First-principles data

Compound	System	Theory	Remark	Result
Au self-diffusion in bulk fcc Au	-	RPBE	the same calculation in r2SCAN missed its lab check	activation energy including any defect formation 0.76 eV
gaseous Zn(CH2SiMe3)Cl	name: chloro(trimethylsilylmethyl)zinc	r2SCAN-D4//ωB97X-D3(BJ)	not checked against measurements	adiabatic ionization energy 8.87 eV; adiabatic electron affinity 0.46 eV; anion vertical detachment energy 1.52 eV